Simulation summary

crystal & symmetry & theory & E$_{form}$ [eV atom⁻¹] \\
\hline
PdIrCoY$_{4}$ & P2/m & SevenNet-l3i5 (machine-learned potential) & -0.58 \\